Simulation summary

Task: estimate the HSE06 result for the MoPt5V4(110) surface in P4/mmm, tetragonal (7.6 Å film).
Answer: work function 4.83 eV

Q: What does AM05 give for Ni substituting for Sb in rhombohedral Sb in R-3m (1 in 32)?
A: The DOS near EF (about ±0.4 eV) is 0.348 states/eV per atom.

Task: estimate the HSEsol result for V_As (q = 0) in a sheet of As2Ge2Sr (35-atom cell) (remark: doubtful).
Answer: valence band maximum below the vacuum level 4.66 eV

Task: estimate the r2SCAN result for the (10-10) surface of Pt5Ni in P-62m (4.1 Å film).
Answer: DOS near EF (about ±0.2 eV) 1.060 states/eV per atom, spin polarization near EF -44.78 % and maximum local spin moment 1.181 Bohr magnetons

Q: What does optB88-vdW give for the MnPt2Zn8(010) surface in Immm, orthorhombic (10.5 Å film) (remark: not the ground state)?
A: The DOS near EF (about ±0.2 eV) is 0.400 states/eV per atom and the maximum local spin moment is 3.772 Bohr magnetons.

Task: estimate the HISS+SOC result for a nanosheet of BrGaS in Pmn21, orthorhombic (3 layers).
Answer: calculated bandgap 3.95 eV

Task: estimate the PBEsol result for Zn_Mn in BaMn2O5Sr in P4/mmm, tetragonal (1 in 8) (remark: not the ground state).
Answer: ΔE_sub 0.43 eV

Task: estimate the SevenNet-l3i5+D3(BJ) (machine-learned potential) result for Se substituting for O (site 7 of 9) in SrSiO3 in P-1 (1 in 18).
Answer: ΔE_sub 4.87 eV

Task: estimate the HSE06 result for Sn_Nb (next to 7 Mo and 1 Nb) in Mo7Nb9 in Pm-3m, cubic (1 in 18).
Answer: ΔE_sub 0.75 eV

Task: estimate the r2SCAN+SOC result for BrS5Sn3Te2Zr in Cm, monoclinic (far pair) (remark: doubtful: it includes the strain energy of another functional's geometry).
Answer: defect pairing energy (negative when pairing is favourable) -0.047 eV

Task: estimate the HSE06 result for H_i (q = 0) in C2O6RbTl in R-3, rhombohedral (30-atom cell).
Answer: max. displacement of host atoms 0.626 Å

Task: estimate the BEEF-vdW result for the (110) surface of MgHf3N in Cmcm (9.4 Å film).
Answer: work function 3.50 eV

Q: What does MS2 give for Sb_Te (site 1 of 2) in ordered WS0.5Se0.5Te in P3m1, trigonal (25% Sb) (remark: doubtful)?
A: The cell spin magnetic moment is 0.232 Bohr magnetons and the maximum local spin moment is 0.101 Bohr magnetons.

Q: What does HSE06+BSE give for BaF5Ga in C2/c, monoclinic?
A: The binding energy Eb of the lowest-energy direct exciton is 2.121 eV, the spectral position of the lowest-energy bright exciton is 6.462 eV and the real part of the complex refractive index at 589 nm with excitonic effects is 1.492.

Q: What does r2SCAN give for the rutile iridium oxide(101) surface (12.9 Å film)?
A: The mean nearest-neighbor separation is 1.939 Å, the film thickness (nucleus to nucleus) is 11.81 Å and the minimum interatomic distance is 1.876 Å.

Q: What does PBEsol+DMFT give for NbFeCoGa in F-43m?
A: The maximum PM-phase persistent d-shell moment is 0.593 Bohr magnetons, the maximum instantaneous local moment of a d shell is 1.778 Bohr magnetons and the quasiparticle mass enhancement is 1.881.